With MS2, we obtain for a sheet of As an electron affinity (EA) of 3.78 eV. With SevenNet-l3i5 (machine-learned potential), we obtain for Ni2Au2In3Sn3 [P3m1] (+0.8% biaxial strain in the (10-10) plane) an atomic volume of 21.8 Å³/atom. With PET-OMat-S (machine-learned potential), we obtain for Co2 Eu1 P2 [I4/mmm] (remark: doubtful: it relaxed to a cell whose proportions differ from the given one's by over 8%) an atomic volume of 15.5 Å³/atom. Calculations on Co1 Fe1 Ni1 Pd1 [Pmmm] with revTPSS yield a mean density of states in a window of roughly ±0.2 eV centred on EF of 0.507 states/eV per atom, a Fermi-surface average of vF of 4.109 10⁵ m/s, a spin polarisation of the electronic states near the Fermi level of -44.93 % and a max. atomic spin moment ms of 2.900 Bohr magnetons.